With LDA on r²SCAN+rVV10 geometries, we obtain for an (110)-oriented 180° domain boundary in polar orthorhombic ZrO2, space group Pca2_1 (with the tetragonal pattern reversed and the polar layers shifted by half a cell) (remark: not checked against measurements) a DW energy of 524.3 mJ/m² and an E_b for whole-wall migration by one step, oxygen staying within its cation tetrahedron of 177.6 mJ/m².